DFT results

triclinic CdMg₃CaTe₅ (space group P1) | HSEsol | net spin moment: 0.00 μ_B/atom
trigonal MgCaSrP₂ (space group P3m1) | r²SCANh | net spin moment: 0.00 μ_B/atom